Compound; Space group; System; Theory; Remark; Result
osmium; #194; Mn diffusion by exchange with a vacancy, on Os's site, paired with a vacancy of Os; RPBE on r2SCAN geometries; -; m_Mn at the TS 1.67 μ_B
Ta4N5; I4/m; interstitial Mn; PBEsol on r2SCAN geometries; -; Mn magnetic moment 3.43 μ_B
ruthenium; #194; substitutional Mn, 96-site supercell; r²SCAN; the functionals find different magnetic states; Mn magnetic moment 3.21 μ_B
iridium; #225; manganese impurity atom on the (111) facet, unreconstructed, with the B step (close-packed, with a triangular microfacet), on the vicinal (332) surface with terraces 12.5 Å wide, one Mn per 8.1 Å of step, with Mn as an adatom on the terrace, in an hcp hollow; RPBE on rescaled PBEsol geometries; -; Mn magnetic moment 3.9 μ_B